DFT results

Calculations on Ta₃GeC in Cmcm, no. 63 with PBEsol yield a bulk modulus B_0 of 244 GPa.

Calculations on CuAlSe₂ (copper aluminum selenide) in P4₂/m, no. 84 with vdW-DF2 yield a formation energy from the elements of -0.7 eV atom⁻¹.

With rVV10, we obtain for BiSb₃Te₆ in Cm, no. 8 a lattice parameter a of 22.57 Å, a b lattice parameter of 4.381 Å, a lattice constant c of 7.597 Å, a ρ of 6.290 g/cm^3, an avg. NN distance r_NN of 3.080 Å and a conventional unit-cell parameter β of 109.6 deg.

With HISS, we obtain for A15 V₃Ga in Pm3̄n, no. 223 (remark: without LO-TO splitting) a maximum zone-center phonon frequency (no LO-TO splitting) of 285 1/cm.

With rigid-ion Morse (force field), we obtain for ordered Mg₀.₅Zn₀.₅O in R3m, no. 160 ((101̄0) plane strained biaxially by +1.2%) a volume per atom of 12 Å³/atom.

With r2SCAN, we obtain for CoNiCuAl₃ intermetallic in P3m1, no. 156 ((112̄0) plane strained biaxially by +1.6%) an electronic DOS in a window of about ±0.2 eV centered on the Fermi energy of 0.392 states/eV per atom, a ħω_p (directional average) of 4.871 eV, a directionally averaged resistivity–mean free path product of 12.62 10⁻¹⁶ Ω m², a strain-induced change in total energy of 6.281 meV per atom and an average in-plane stress (tensile positive) of 5.027 GPa.

With PBEsol, we obtain for K₂NaOI in P4/mmm, no. 123 an effective mass of electrons of 0.32 m₀.

Calculations on TaNb₂N₃ (tantalum niobium nitride) in P6̄2c, no. 190 with r2SCAN yield a calculated band gap of 0.0 eV.